Calculated properties

We ran DD-RSH-CAM on the F_i defect in hexagonal InN and found that its distance from the F atom to its nearest neighbour, N (charge +1) is 1.53 Å and its distance from the F atom to its nearest neighbour, In (charge -1) is 2.20 Å.